When rhombohedral As2 B1 In1 (#160) is calculated with DFT (PBEsol), the lowest zone-centre optic mode frequency (negative when imaginary) is 54.95 cm^-1.
We ran PET-OMAD-S (machine-learned potential) on tetragonal Cs-Mg-Bi compound CsMgBi (#129) and found that its lowest zone-centre optic mode frequency (negative when imaginary) is 45.87 cm^-1.
We ran DFT (PBEsol) on hexagonal-diamond Ge (P63/mmc) and found that its lowest zone-centre optic mode frequency (negative when imaginary) is 47.75 cm^-1.
We ran DFT (PBE) on TiNiSi (F-43m) (-3.6% biaxial strain in the (110) plane, other dimensions held) and found that its lowest zone-centre optic mode frequency (negative when imaginary) is 319.4 cm^-1.
We ran DFT (r2SCAN) on rhombohedral ScInN2 (scandium indium nitride) (#166) (-4.5% uniaxial deformation along [0001]) and found that its lowest zone-centre optic mode frequency (negative when imaginary) is 156.5 cm^-1.
We ran DFT-LDA on hexagonal B1 Ga1 N2 (#187) and found that its lowest zone-centre optic mode frequency (negative when imaginary) is -196.8 cm^-1.
We ran MACE-MPA-0 (machine-learned potential) on Zn2HfZrO6 (P4/mmm) and found that its lowest zone-centre optic mode frequency (negative when imaginary) is -210.9 cm^-1.
We ran DFT (PBE) on rhombohedral BaFe2HfO6 (barium iron hafnium oxide) (#146) and found that its lowest zone-centre optic mode frequency (negative when imaginary) is 111.3 cm^-1.
When monoclinic As3 Ga5 In1 P3 (#6) is calculated with GFN1-xTB (tight binding), the lowest zone-centre optic mode frequency (negative when imaginary) is 39.79 cm^-1.
We ran DFT (PBEsol) on BaGeO3 (Amm2) and found that its lowest zone-centre optic mode frequency (negative when imaginary) is 99.05 cm^-1.
We ran DFT (r2SCAN) on 2H-GaAs (-2.4% uniaxial deformation along [1-100]) and found that its lowest zone-centre optic mode frequency (negative when imaginary) is 59.31 cm^-1.
We ran DFT (PBE) on MoZrN2 (P-6m2) and found that its lowest zone-centre optic mode frequency (negative when imaginary) is 123.9 cm^-1.
When ceria (CeO2) (Fm-3m) is calculated with DFT (PBEsol), the lowest zone-centre optic mode frequency (negative when imaginary) is 279.8 cm^-1, the mean electronic dielectric constant ε∞ is 7.821, the n_avg (long-wavelength limit, mean over directions) is 2.796 and the birefringence (ne − no) is 0.000. When CeO2 (Fm-3m) is measured, the electronic permittivity is 5.31 (fluorite) and the refractive index is 2.42 (at 589 nm).
When trigonal B1 Li1 Se2 (#156) (+3% biaxial strain parallel to (0001), zero out-of-plane strain) is calculated with revPBE+D3(BJ), the lowest zone-centre optic mode frequency (negative when imaginary) is 38.03 cm^-1.
When Fe2AsBr (P-6m2) is calculated with SevenNet-l3i5 (machine-learned potential), the lowest zone-centre optic mode frequency (negative when imaginary) is -87.70 cm^-1.
We ran PET-OMAD-S (machine-learned potential) on beta-Mg3As2 (#164) and found that its lowest zone-centre optic mode frequency (negative when imaginary) is 108.7 cm^-1.